DFT (r2SCAN) predicts that Cs5H23 (P3) has a net magnetic moment μ of 0.00 μ_B/atom.

DFT (PBE) gives Ba3Lu2O5Te (P4/mmm) a theoretical density of 7.04 g/cm³ and a crystal binding energy relative to isolated atoms of 5.79 eV/atom.

r2SCAN+U predicts that LaYMn2O6 (R3) has a ΔH_f of -2.98 eV/atom.

DFT (r2SCAN) gives tungsten carbide (R-3m) a theoretical density of 15.63 g/cm³, a signed distance to the hull of all other phases (positive above) of 53 meV per atom, a crystal binding energy relative to isolated atoms of 7.91 eV/atom and a Fermi-level density of states of 0.18 per eV per atom. Measurements on WC (P-6m2) find a cohesive energy of 376 kcal/mol, or 8.15 eV per atom. Measurements on WC (hexagonal, P-6m2) find a density of 15630 kg/m³, or 15.63 g/cm³.

DFT (r2SCAN) gives lithium carbonate (P4_2mc) a theoretical density of 1.78 g/cm³, a signed distance to the hull of all other phases (positive above) of 33 meV per atom and a crystal binding energy relative to isolated atoms of 5.21 eV/atom. Experiment gives Li2CO3 (monoclinic, C2/c) a density of 2.11 g/cm³.

hybrid DFT (HSE06) predicts that AgAl3As2Te2 (P-4m2) has a calculated band gap of 1.56 eV.

DFT (PBE) predicts that ScFe3Co2 (P6/mmm) has a theoretical density of 6.81 g/cm³, a crystal binding energy relative to isolated atoms of 4.91 eV/atom and a Fermi-level density of states of 1.11 per eV per atom.

PBEsol+DMFT at 600 K, paramagnetic gives Mn2O3 (Im-3) (double counting: following, kelvin: 600) a paramagnetic DMFT band gap of 0.0 eV, a largest persistent on-site moment along one axis in the paramagnetic DMFT solution of 4.9 Bohr magnetons and a largest instantaneous local magnetic moment along one axis from DMFT of 4.92 Bohr magnetons. Measurements on Mn2O3 (ζ, perovskite, P-1) find a band gap of 0.45 eV (direct).

r2SCAN+U+rVV10 fit to orders, Monte Carlo gives vanadium tetrafluoride (Cmce) a Néel point from a spin-model fit to magnetic orders of 27 K.

derived from G₀W₀@HSE06 predicts that BaBiSe2F (P4/nmm) has a G₀W₀ quasiparticle gap opening relative to HSE06 of 0.29 eV.

DFT (r2SCAN) gives Sr3La2Ge3 (P6_3/mcm) a theoretical density of 4.80 g/cm³, a signed distance to the hull of all other phases (positive above) of 75 meV per atom, a crystal binding energy relative to isolated atoms of 3.83 eV/atom and a Fermi-level density of states of 0.11 per eV per atom.

r2SCAN+rVV10 gives Bi3InO5Te (Pc) a net magnetic moment μ of 0.00 μ_B/atom.

DFT (r2SCAN) gives LuCuS2 (P3m1) a ΔH_f of -1.56 eV/atom.

PBE0 gives SrCaSi2N4 (Pc) a bandgap calculated with the PBE0 hybrid functional of 5.16 eV.

hybrid DFT (HSE06) predicts that HgP2N4 (I-4) has a calculated band gap of 3.57 eV.

DFT (PBE) gives Ti2Cu3 (P4/nmm) a theoretical density of 6.84 g/cm³, a signed distance to the hull of all other phases (positive above) of 1 meV per atom, a crystal binding energy relative to isolated atoms of 4.36 eV/atom and a Fermi-level density of states of 0.37 per eV per atom.